Compound & Symmetry & Case & Method & Result \\
\hline
HfB12 & Fm-3m & - & revPBE & density of states within about 0.4 eV of the Fermi level 0.097 states/eV per atom \\
Fe12Pt3Pd & I4/mmm & +1% uniaxial strain along [001] & DFT (PBEsol) & density of states within about 0.4 eV of the Fermi level 1.173 states/eV per atom; spin polarisation near the Fermi level -32.72 %; largest spin moment on one atom 2.645 μB; energy relative to the unstrained cell 0.247 meV/atom; uniaxial stress, positive in tension 0.561 GPa \\